When SrAl₃ (space group Pmmn, no. 59) is calculated with DFT (r2SCAN), the plasma frequency ωp is 4.62 eV, the square root of the mean-square Fermi velocity is 7.54 ×10⁵ m/s, the ρ0 × λ is 18.7 ×10⁻¹⁶ Ω m², the ωp,min is 1.94 eV, the Drude plasma energy (maximum over directions) is 5.78 eV and the ρ0λ along the best axis is 13.3 ×10⁻¹⁶ Ω m². We ran r2SCAN+rVV10 on C₁₂H₁₅NO (space group P2₁, no. 4) and found that its first-order pressure coefficient of the electronic gap is -80.4 meV/GPa, its calculated band gap volume deformation potential is 0.92 eV, its calculated direct-gap volume deformation potential aV is 0.88 eV and its bulk modulus −V(∂P/∂V) is 11.5 GPa. When Sr2NiPd4Ge3 (space group P-4m2) is calculated with DFT (r2SCAN), the ρ_calc is 7.57 g/cc. We ran DFT (r2SCAN) on K₃MnO₃Se (space group R3c, no. 161) and found that its formation enthalpy is -1.72 eV per atom.